Formula & Space group & System & Functional & Remark & Result \\
\hline
yttrium iridium telluride Y4IrTe3 & #65 & Imma order & r2SCAN & doubtful: a label or description may not fit the structure that was computed & near-Fermi-level density of states (DOS, window half-width ≈ 0.4 eV) 0.618 states/eV per atom; energy difference ΔE with respect to the Cmmm ordered configuration -0.001 meV per atom \\
Cr-Al compound CrAl3 & #139 & - & r2SCAN & - & bulk modulus B 101 GPa \\
In5Al3P4Sb4 & R3m & - & r2SCAN & - & V/N 28.1 A^3/atom \\
Nb-Mo compound Nb2Mo5 & #166 & - & optPBE-vdW & - & near-Fermi-level density of states (DOS, window half-width ≈ 0.2 eV) 0.526 states/eV per atom \\
LaAgSe & P4/nmm & - & PET-MAD-S 1.6 (machine-learned potential) & without LO-TO splitting & highest optical phonon frequency at Γ 185 cm^-1 \\
titanium manganese telluride TiMnTe4 & #12 & - & optB88-vdW & - & total magnetic moment per atom 0.54 μB/atom \\
hafnium tantalum vanadium sulfide Hf2TaVS8 & #156 & on the lattice of Hf2TaZrS8 & r2SCAN+rVV10 & doubtful & near-Fermi-level density of states (DOS, window half-width ≈ 0.4 eV) 0.350 states/eV per atom \\
Sn2H2Cl4 & P21/c & - & PBEsol+D3 & doubtful: it relaxed to a cell whose proportions differ from the given one's by over 8% & electron effective mass 1.19 mₑ \\